Simulation summary

We ran DFT-r2SCAN on orthorhombic Ga3AuSc4 (Pmm2) and found that its Bader volume averaged over Sc sites is 12.4 Å^3, its Bader volume averaged over Au sites is 30.1 Å^3 and its Bader volume averaged over Ga sites is 26.2 Å^3. When Fe3Ni3Al2 (Pmmm) is calculated with DFT-r2SCAN, the Bader volume averaged over Fe sites is 12.2 Å^3, the Bader volume averaged over Ni sites is 14.9 Å^3 and the Bader volume averaged over Al sites is 6.1 Å^3. We ran DFT-r2SCAN on hexagonal Ir2MgBa3O9 (P63/mmc) and found that its Bader volume averaged over Ba sites is 21.6 Å^3, its Bader volume averaged over Mg sites is 4.6 Å^3, its Bader volume averaged over Ir sites is 10.9 Å^3 and its Bader volume averaged over O sites is 12.5 Å^3. When Rb2SrUS4 (P2/m) is calculated with r2SCAN+rVV10, the Bader volume averaged over Rb sites is 28.4 Å^3, the Bader volume averaged over Sr sites is 18.7 Å^3, the Bader volume averaged over U sites is 20.4 Å^3 and the Bader volume averaged over S sites is 34.5 Å^3. When orthorhombic V2Cu2O7 (Fdd2) is calculated with DFT-r2SCAN, the Bader volume averaged over Cu sites is 10.4 Å^3, the Bader volume averaged over V sites is 7.5 Å^3 and the Bader volume averaged over O sites is 15.0 Å^3. When rhombohedral TlSnS2O8 (R-3) is calculated with DFT-r2SCAN, the Bader volume averaged over Tl sites is 30.1 Å^3, the Bader volume averaged over Sn sites is 13.9 Å^3, the Bader volume averaged over S sites is 3.6 Å^3 and the Bader volume averaged over O sites is 15.9 Å^3. When tetragonal Au3AgCa4 (I4/mmm) is calculated with DFT-r2SCAN, the Bader volume averaged over Ca sites is 14.0 Å^3, the Bader volume averaged over Ag sites is 30.9 Å^3 and the Bader volume averaged over Au sites is 34.3 Å^3. We ran r2SCAN+U on rhombohedral LiCoC2O6 (R-3) and found that its Bader volume averaged over Li sites is 3.1 Å^3, its Bader volume averaged over Co sites is 7.2 Å^3, its Bader volume averaged over C sites is 2.7 Å^3 and its Bader volume averaged over O sites is 11.6 Å^3.